Computed values

crystal; method; remark; result
amorphous Si–Al–O–N (22.5 at.% Si, 17.7 at.% Al, 36.5 at.% O and 23.3 at.% N); r2SCAN with HSE06's shift; a learned potential made the glass; "computed Tauc gap energy ET 5.19 eV; refractive index at 633 nm 1.762"
amorphous Si87Mg13 oxide; r2SCAN with HSE06's shift; a learned potential made the glass; "computed Tauc gap energy ET 7.10 eV; refractive index at 633 nm 1.483"
amorphous GeSiTeSe (atomic ratio Ge:Si:Te:Se = 6:10:49:35); r2SCAN with HSE06's shift; "a learned potential made the glass; this method failed a lab check: Tauc gap, between like materials"; computed Tauc gap energy ET 0.832 eV
amorphous GeSbSe (atomic ratio Ge:Sb:Se = 34:12:54); r2SCAN with HSE06's shift; "a learned potential made the glass; this method failed a lab check: Tauc gap, between like materials"; computed Tauc gap energy ET 1.16 eV
amorphous La27.2Hf8.8Al2.3O61.8; r2SCAN with HSE06's shift; a learned potential made the glass; "computed Tauc gap energy ET 5.17 eV; refractive index at 633 nm 2.051"
amorphous GeAsTe (atomic ratio Ge:As:Te = 36:34:30); r2SCAN with HSE06's shift; "a learned potential made the glass; this method failed a lab check: Tauc gap, between like materials"; computed Tauc gap energy ET 0.462 eV
amorphous Al13.9Hf9.6Ti9.3Ge2.9O64.3; r2SCAN with HSE06's shift; a learned potential made the glass; "computed Tauc gap energy ET 4.37 eV; refractive index at 633 nm 1.997"
amorphous Al–Si–B–O–N (25 at.% Al, 10.8 at.% Si, 5.8 at.% B, 39.1 at.% O and 19.2 at.% N); r2SCAN with HSE06's shift; a learned potential made the glass; "computed Tauc gap energy ET 5.11 eV; refractive index at 633 nm 1.765"
amorphous Al54Ti46 oxide; r2SCAN with HSE06's shift; a learned potential made the glass; "computed Tauc gap energy ET 4.23 eV; refractive index at 633 nm 2.043"
amorphous Ta21.9La4.7Sc4.7O68.8; r2SCAN with HSE06's shift; a learned potential made the glass; "computed Tauc gap energy ET 4.84 eV; refractive index at 633 nm 2.076"
amorphous Hf17Si13.3Zr3O66.7; r2SCAN with HSE06's shift; a learned potential made the glass; "computed Tauc gap energy ET 5.76 eV; refractive index at 633 nm 1.872"
amorphous B18.3K11.1Si9.4Al3.8O57.4; r2SCAN with HSE06's shift; a learned potential made the glass; "computed Tauc gap energy ET 6.71 eV; refractive index at 633 nm 1.487"
amorphous Si22.6B10.4Li4.1O62.9; r2SCAN with HSE06's shift; a learned potential made the glass; "computed Tauc gap energy ET 7.64 eV; refractive index at 633 nm 1.463"
amorphous Ti24.4Nb4.8Ta2.9O67.9; r2SCAN with HSE06's shift; a learned potential made the glass; "computed Tauc gap energy ET 4.04 eV; refractive index at 633 nm 2.405"
amorphous Hf12.9Ti12.9Al9.1O65.2; r2SCAN with HSE06's shift; a learned potential made the glass; "computed Tauc gap energy ET 4.28 eV; refractive index at 633 nm 2.125"
amorphous AsSbSeS (atomic ratio As:Sb:Se:S = 22:18:41:19); r2SCAN with HSE06's shift; "a learned potential made the glass; this method failed a lab check: Tauc gap, between like materials"; computed Tauc gap energy ET 1.53 eV
amorphous Hf31.3Mg3.1O65.6; r2SCAN with HSE06's shift; a learned potential made the glass; "computed Tauc gap energy ET 5.54 eV; refractive index at 633 nm 2.063"
amorphous Hf30.8Al3O66.2; r2SCAN with HSE06's shift; a learned potential made the glass; "computed Tauc gap energy ET 5.53 eV; refractive index at 633 nm 2.049"
amorphous Ge25Sb20S40Te15; r2SCAN with HSE06's shift; "a learned potential made the glass; this method failed a lab check: Tauc gap, between like materials"; computed Tauc gap energy ET 1.05 eV
amorphous Si–Y–O–N (25.4 at.% Si, 16.2 at.% Y, 25.1 at.% O and 33.3 at.% N); r2SCAN with HSE06's shift; a learned potential made the glass; "computed Tauc gap energy ET 4.25 eV; refractive index at 633 nm 2.029"
amorphous Ti30.3Hf3O66.7; r2SCAN with HSE06's shift; a learned potential made the glass; "computed Tauc gap energy ET 4.00 eV; refractive index at 633 nm 2.383"
amorphous Zr19La10.9Hf5.3O64.9; r2SCAN with HSE06's shift; a learned potential made the glass; "computed Tauc gap energy ET 5.20 eV; refractive index at 633 nm 2.129"
amorphous AsTeSe (atomic ratio As:Te:Se = 32:42:26); r2SCAN with HSE06's shift; "a learned potential made the glass; this method failed a lab check: Tauc gap, between like materials"; computed Tauc gap energy ET 0.803 eV
amorphous Hf–La–Zr–O–N (18.6 at.% Hf, 14.5 at.% La, 4.1 at.% Zr, 54.7 at.% O and 8.2 at.% N); r2SCAN with HSE06's shift; a learned potential made the glass; "computed Tauc gap energy ET 3.91 eV; refractive index at 633 nm 2.174"